Calculated properties

[DD-PBE0 on HSE06 geometries] baddeleyite-type HfO2, O–Sn defect pair (O_i–Sn_Hf), charge +1, spin 1/2, about C1 symmetry, nucleus: O with 1 O at 1.37 Å and 2 Hf at 2.16 to 2.55 Å, part of the defect and with the most spin (remark: the sign means little, as η is near 1): ¹⁷O nuclear quadrupole coupling e²Qq/h = 14.2 MHz
[r2SCAN on HSE06 geometries] monoclinic ZrO2, vacancy–Ti defect pair (V_O–Ti_Zr), charge 0, spin 1, on the O site with 3 Zr at a mean 2.09 Å, about C1 symmetry, nucleus: O with 4 Zr at 2.13 to 2.36 Å, 4.38 Å from the atom with the most spin: ¹⁷O nuclear quadrupole coupling e²Qq/h = -0.91 MHz, spin-up minus spin-down electron count in the atom's Voronoi cell = 0.052 electrons
[r2SCAN on HSE06 geometries] α-Al2O3 in R-3c, Y–C defect pair (Y_Al–C_Al), charge +2, spin 1/2, about C1 symmetry, nucleus: O with 2 Al at 1.76 to 1.81 Å and 1 Y at 2.02 Å, 2.39 Å from the atom with the most spin: ¹⁷O nuclear quadrupole coupling e²Qq/h = -1.78 MHz, spin-up minus spin-down electron count in the atom's Voronoi cell = 0.116 electrons